First-principles data

NbSSe (R3m, no. 160); MS2; D(E) averaged from about 0.2 eV below to about 0.2 eV above EF 0.865 states/eV per atom; avg. Fermi velocity vF 2.338 10⁵ m/s
gamma-MoC (P-6m2, no. 187), (11-20) surface plane, 7.2 Å film; PBEsol; D(E) averaged from about 0.2 eV below to about 0.2 eV above EF 0.454 states/eV per atom
CaF2-type CoSi2, (110) surface plane, 7.5 Å film; LDA; D(E) averaged from about 0.2 eV below to about 0.2 eV above EF 0.643 states/eV per atom
NiSi (Pmmn, no. 59), (010) surface plane, 4.9 Å film; PBEsol; D(E) averaged from about 0.2 eV below to about 0.2 eV above EF 0.537 states/eV per atom
tetragonal LaC2; optB88-vdW; D(E) averaged from about 0.2 eV below to about 0.2 eV above EF 0.332 states/eV per atom; avg. Fermi velocity vF 7.443 10⁵ m/s
WAlN2 (P3m1, no. 156), (11-20) surface plane, 4.5 Å film; vdW-DF-C09; D(E) averaged from about 0.2 eV below to about 0.2 eV above EF 0.247 states/eV per atom
CaPd2As2 (I4/mmm, no. 139); PBEsol; D(E) averaged from about 0.2 eV below to about 0.2 eV above EF 0.366 states/eV per atom
fcc In, (001) surface plane, 21.6 Å film; PW91 (remark: doubtful); D(E) averaged from about 0.2 eV below to about 0.2 eV above EF 0.485 states/eV per atom
SnNbVS6 (Cm, no. 8), ultrathin sheet, 1 layer; r²SCAN; D(E) averaged from about 0.2 eV below to about 0.2 eV above EF 0.217 states/eV per atom; near-EF spin polarization 30.20 %; largest single-site spin moment (m_max) 1.323 μ_B
Ag2In5 (C2/m, no. 12), (001) surface plane, 7.1 Å film; r²SCAN (remark: doubtful); D(E) averaged from about 0.2 eV below to about 0.2 eV above EF 0.354 states/eV per atom
RuNi2Si6 (I4/mmm, no. 139), (100) surface plane, 5.8 Å film; PBE; D(E) averaged from about 0.2 eV below to about 0.2 eV above EF 0.461 states/eV per atom
Ta2N (P-3m1), (10-10) surface, 13.4 Å film; PBEsol; D(E) averaged from about 0.2 eV below to about 0.2 eV above EF 0.568 states/eV per atom
HfMoN2 (P-6m2, no. 187), (11-20) surface plane, 3.6 Å film; PBE; D(E) averaged from about 0.2 eV below to about 0.2 eV above EF 0.648 states/eV per atom
AgAu (P4/mmm, no. 123), (101) surface plane, 9.4 Å film; PBEsol; D(E) averaged from about 0.2 eV below to about 0.2 eV above EF 0.310 states/eV per atom
Cr2C (P-3m1, no. 164), (10-10) surface plane, 7.3 Å film; PBEsol (remark: doubtful); D(E) averaged from about 0.2 eV below to about 0.2 eV above EF 0.852 states/eV per atom
TaSiC2 (P6_3mc, no. 186), (11-20) surface plane, 8.0 Å film; PBE; D(E) averaged from about 0.2 eV below to about 0.2 eV above EF 0.317 states/eV per atom
Ni2P (P-62m, no. 189), (10-10) surface plane, 5.0 Å film; r²SCAN; D(E) averaged from about 0.2 eV below to about 0.2 eV above EF 0.509 states/eV per atom
rock-salt NbC (Fm-3m), (001) surface, 13.4 Å film; r²SCAN; D(E) averaged from about 0.2 eV below to about 0.2 eV above EF 0.326 states/eV per atom
HfTiSi2 (P2_1/m, no. 11); PBEsol; D(E) averaged from about 0.2 eV below to about 0.2 eV above EF 0.277 states/eV per atom
Ti2NbN3 (I4/mmm, no. 139), (001) surface plane, 6.4 Å film; LDA; D(E) averaged from about 0.2 eV below to about 0.2 eV above EF 0.343 states/eV per atom
rammelsbergite (NiAs2), (001) surface plane, 7.1 Å film; r²SCAN; D(E) averaged from about 0.2 eV below to about 0.2 eV above EF 0.534 states/eV per atom
TiIrSi2 (Pmn2_1, no. 31), (100) surface plane, 5.9 Å film; r²SCAN; D(E) averaged from about 0.2 eV below to about 0.2 eV above EF 0.556 states/eV per atom
GeSi2C2Sn (P3m1, no. 156); PBE; D(E) averaged from about 0.2 eV below to about 0.2 eV above EF 0.128 states/eV per atom
TiMo3Te8 (Pm, no. 6), ultrathin sheet, 1 layer; PBE+D3(BJ); D(E) averaged from about 0.2 eV below to about 0.2 eV above EF 0.431 states/eV per atom